Calculated properties

Calculations on a neutral silicon antisite on the palladium site in MnP-type palladium monosilicide (32-atom supercell, Si-rich conditions) with r2SCAN meta-GGA yield a formation energy of 2.01 eV.

Calculations on a neutral sulfur antisite on the selenium site (site 1 of 5) in triclinic ordered ZrSnS1.5Se2.5 (space group P1, triclinic) (24-atom supercell, referenced to the pure elements) with PBE+D3(BJ) yield a formation energy of -0.29 eV.

With SevenNet-l3i5 (machine-learned potential), we obtain for a neutral antimony vacancy in rhombohedral ordered Ga0.5Al0.5P0.5Sb0.5 (space group R3m, rhombohedral) (28-atom supercell, referenced to the pure elements) a formation energy of 1.73 eV.

Calculations on a neutral magnesium vacancy in monoclinic ordered Mg0.4Cd0.6O (space group C2/m, monoclinic) (30-atom supercell, referenced to the pure elements) with MACE-MPA-0 (machine-learned potential) yield a formation energy of 5.90 eV.

Calculations on a neutral yttrium vacancy in rhombohedral LaYAl2O6 (space group R32, rhombohedral) (40-atom supercell, referenced to the pure elements) with PET-OMat-S+D3(BJ) (machine-learned potential) yield a formation energy of 12.24 eV.

Calculations on a neutral silicon vacancy in hexagonal Hf5Si3 (space group P6_3/mcm, hexagonal) (32-atom supercell, Si-rich conditions) with GGA-PBE yield a formation energy of 3.90 eV.

Calculations on a neutral Al vacancy in AlAs (space group Pa-3) (32-atom cell, Al-rich) with PBE+D3 (remark: doubtful: it includes the strain energy of another functional's geometry) yield a formation energy of 2.74 eV.

Calculations on a neutral N vacancy in rock-salt HfN (space group Fm-3m) (32-atom cell, Hf-rich) with GGA-PBE yield a formation energy of -0.38 eV.

With PET-OMat-S (machine-learned potential), we obtain for a neutral boron vacancy (site 3 of 5) in monoclinic B5NP4 (space group Cm, monoclinic) (30-atom supercell, referenced to the pure elements) a formation energy of 1.52 eV.

With GGA-PBE, we obtain for a neutral nitrogen vacancy (site 2 of 2) in tetragonal Zr2CN (space group P4/mmm, tetragonal) (48-atom supercell, referenced to the pure elements) a formation energy of 3.03 eV.

With GGA-PBE, we obtain for neutral interstitial tellurium in rhombohedral PtNiTe2 (space group R3m, rhombohedral) (28-atom supercell, referenced to the pure elements) (remark: doubtful: it includes the strain energy of another functional's geometry) a formation energy of 2.23 eV.

Calculations on a neutral tellurium vacancy in tetragonal ordered Cd0.5Zn0.5Te (space group P-4m2, tetragonal) (32-atom supercell, referenced to the pure elements) with GGA-PBEsol yield a formation energy of 2.41 eV.

With MACE-MPA-0 (machine-learned potential), we obtain for a neutral lutetium vacancy in spinel Lu2CdSe4 (28-atom supercell, referenced to the pure elements) a formation energy of 6.86 eV.

With GGA-PBEsol, we obtain for a neutral hafnium antisite on the tantalum site in tetragonal HfTaSi2 (space group P4/mmm, tetragonal) (32-atom supercell, referenced to the pure elements) a formation energy of -1.12 eV.

Calculations on a neutral nitrogen vacancy (site 5 of 6) in trigonal Ga5InN6 (space group P3m1, trigonal) (48-atom supercell, referenced to the pure elements) with r²SCAN+D4 yield a formation energy of 3.95 eV.

Calculations on a neutral hafnium vacancy in trigonal HfTa2C3 (space group P-3m1, trigonal) (24-atom supercell, referenced to the pure elements) with GGA-PBE yield a formation energy of 5.99 eV.